[r²SCAN] amorphous multicomponent oxide with In, Ga and Zn cations in a mole ratio of 1:4:1, O atom (bonded to 1 In and 2 Ga at 1.83 to 2.16 Å), no defects, quench #7 (remark: such values missed their lab check; a learned potential made the glass): nuclear quadrupole coupling constant C_Q of ¹⁷O = 4.73 MHz, quadrupolar asymmetry = 0.26
[LAK on r2SCAN geometries] amorphous In-Zn oxide (In:Zn = 5:1), O atom (bonded to 4 In; 2.52 Å from the defect) at an O vacancy holding one H (charge +1; as H on metal; the missing O was bonded to 3 In; nearest metals In at 1.9 Å, In at 2.0 Å, In at 2.1 Å, Zn at 3.5 Å and In at 3.5 Å) (remark: such values missed their lab check; a learned potential made the glass; the sign means little, as η is near 1): nuclear quadrupole coupling constant C_Q of ¹⁷O = -2.11 MHz
[r²SCAN] a-InZnO (In:Zn = 1:2), O atom (bonded to 1 In and 3 Zn; 2.51 Å from the defect) at an O vacancy holding two H (charge +2; as one H on metal and a hydroxyl; the missing O was bonded to 1 In and 3 Zn; nearest metals Zn at 1.7 Å, In at 1.9 Å, Zn at 2.2 Å, Zn at 2.7 Å and In at 3.3 Å) (remark: such values missed their lab check; a learned potential made the glass): nuclear quadrupole coupling constant C_Q of ¹⁷O = -1.94 MHz, quadrupolar asymmetry = 0.67
[LAK on r2SCAN geometries] amorphous multicomponent oxide with In, Ga and Zn cations in a mole ratio of 1:2:1, O atom (bonded to 1 In, 2 Ga and 1 Zn; 3.20 Å from the defect) at interstitial H (charge +1; as a hydroxyl; nearest metals Zn at 2.2 Å, Zn at 2.6 Å, Ga at 2.7 Å, Ga at 2.8 Å and In at 2.9 Å) (remark: such values missed their lab check; a learned potential made the glass): nuclear quadrupole coupling constant C_Q of ¹⁷O = -1.93 MHz
[r²SCAN] amorphous In-Ga-Zn oxide (In:Ga:Zn = 2:1:3), O atom (bonded to 2 In and 2 Zn at 1.97 to 2.28 Å), defect-free, quenched sample 5 (remark: such values missed their lab check; a learned potential made the glass): nuclear quadrupole coupling constant C_Q of ¹⁷O = -3.38 MHz, quadrupolar asymmetry = 0.83
[LAK on r2SCAN geometries] amorphous In-Ga-Zn oxide (In:Ga:Zn = 3:2:1), O atom (bonded to 2 In and 1 Ga; 2.57 Å from the defect) at an O vacancy with one H 2.4 Å away (charge -1; as H on metal; the missing O was bonded to 1 In, 1 Ga and 2 Zn; the metals nearest to the vacant site are In at 1.7 Å, In at 1.9 Å, Ga at 2.5 Å, In at 2.5 Å and In at 3.4 Å) (remark: such values missed their lab check; a learned potential made the glass; it may ionize in a larger cell; metals trap two of the electrons, and in HSE06 such forms are almost never as stable as charge +1): nuclear quadrupole coupling constant C_Q of ¹⁷O = 4.96 MHz
[LAK on r2SCAN geometries] amorphous Ga-Zn oxide (Ga:Zn = 5:1), O atom (bonded to 2 Ga and 1 Zn; 3.60 Å from the defect) at an O vacancy holding two H (charge +2; as one H on metal and a hydroxyl; the missing O was bonded to 3 Ga; nearest metals Ga at 1.6 Å, Ga at 2.6 Å, Ga at 3.0 Å, Ga at 3.3 Å and Ga at 3.3 Å) (remark: such values missed their lab check; a learned potential made the glass; the sign means little, as η is near 1): nuclear quadrupole coupling constant C_Q of ¹⁷O = -4.11 MHz
[LAK on r2SCAN geometries] a-GaZnO (Ga:Zn = 1:2), O atom (bonded to 3 Ga; 2.34 Å from the defect) at an O vacancy holding two H (charge +2; as one H on metal and a hydroxyl; the missing O was bonded to 2 Ga and 1 Zn; nearest metals Ga at 1.9 Å, Ga at 1.9 Å, Ga at 2.9 Å, Zn at 3.0 Å and Zn at 3.3 Å) (remark: such values missed their lab check; a learned potential made the glass): nuclear quadrupole coupling constant C_Q of ¹⁷O = 6.03 MHz
[LAK on r2SCAN geometries] amorphous Ga-Zn oxide (Ga:Zn = 1:1), O atom (bonded to 1 Ga and 2 Zn; 3.20 Å from the defect) at an O vacancy (charge +2; the missing O was bonded to 1 Ga and 3 Zn; nearest metals Ga at 2.1 Å, Zn at 2.7 Å, Zn at 2.8 Å, Zn at 2.9 Å and Ga at 3.2 Å) (remark: such values missed their lab check; a learned potential made the glass; includes a lasting rearrangement of the glass): nuclear quadrupole coupling constant C_Q of ¹⁷O = 5.28 MHz
[HSE06 on r2SCAN geometries] amorphous InGaZnO4 (cooled at 3 K/ps), O atom (bonded to 2 In and 2 Zn; 2.63 Å from the defect) at an O vacancy holding two H (charge +2; as one H on metal and a hydroxyl; the missing O was bonded to 2 In and 2 Zn; nearest metals In at 2.1 Å, In at 2.1 Å, Zn at 2.2 Å, Zn at 2.5 Å and Ga at 3.4 Å) (remark: such values missed their lab check; a learned potential made the glass; the sign means little, as η is near 1): nuclear quadrupole coupling constant C_Q of ¹⁷O = 1.61 MHz
[LAK on r2SCAN geometries] amorphous multicomponent oxide with In, Ga and Zn cations in a mole ratio of 3:1:1, O atom (bonded to 2 In and 1 Zn; 3.08 Å from the defect) at an O vacancy with one H 2.8 Å away (charge -1; as H on metal; the missing O was bonded to 3 In and 1 Ga; the metals nearest to the vacant site are Ga at 1.4 Å, In at 2.0 Å, In at 2.5 Å, In at 3.6 Å and Ga at 3.9 Å) (remark: such values missed their lab check; a learned potential made the glass; metals trap two of the electrons, and in HSE06 such forms are almost never as stable as charge +1): nuclear quadrupole coupling constant C_Q of ¹⁷O = 4.45 MHz
[HSE06 on r2SCAN geometries] Ga₂O₃ in the amorphous state, O atom (bonded to 3 Ga; 2.66 Å from the defect) at an O vacancy holding two H (charge 0; as two H on metals; the missing O was bonded to 3 Ga; nearest metals Ga at 1.7 Å, Ga at 2.1 Å, Ga at 2.9 Å, Ga at 3.2 Å and Ga at 3.5 Å) (remark: such values missed their lab check; a learned potential made the glass): nuclear quadrupole coupling constant C_Q of ¹⁷O = 6.44 MHz